| Compound | Case | Method | Remark | Result |
|---|---|---|---|---|
| amorphous SiO2 with 4.1 OH per nm² | reaction O-[C3H9Si]* + WF6 → O-WF5* + [C3H9Si]F at a full inhibitor layer of (dimethylamino)trimethylsilane (bound by SiMe3(NMe2) + H* → SiC3H9* + C2H7N; 2.8 per nm²), 1.45 nm² cell, gas at 10 Pa | transition-state theory on HSE06-D3(BJ)//r2SCAN+rVV10 | not checked against measurements; one patch of a glass that a learned potential made; the slab has a lower form; with estimated vibrations | Arrhenius activation energy of the reaction from the adsorbed state (400 °C) 1.73 eV; log10 of the rate constant of the reaction from the adsorbed state in s⁻¹ (400 °C) -2.3; log10 of the reverse rate constant in s⁻¹ (400 °C) 0.0; log10 of the reaction probability per collision (400 °C) -16.0 |
| amorphous Si₃N₄ surface with 4.3 NH₂ nm⁻² and 4.3 NH nm⁻² | reaction [C5H7O2]* + Mo(PhEt)2 → [C5H7O2]Mo(PhEt)* + PhEt (Mo(PhEt)2 = bis(ethylbenzene)molybdenum) at a full inhibitor layer of acetylacetone (enol) (bound by Hacac + NH2* → C5H7O2* + NH3; 3.4 per nm²), 10 Pa gas pressure, 1.16 nm² cell | transition-state theory on HSE06-D3(BJ)//r2SCAN+rVV10 | not checked against measurements; from a constrained structure, not a true saddle; its edge-sharing tetrahedra may be unusually reactive; one patch of a glass that a learned potential made; the products lie above the transition state; the slab has a lower form; with estimated vibrations | Arrhenius activation energy of the reaction from the adsorbed state (250 °C) 2.12 eV; log10 of the rate constant of the reaction from the adsorbed state in s⁻¹ (250 °C) -8.8; log10 of the reaction probability per collision (250 °C) -20.3 |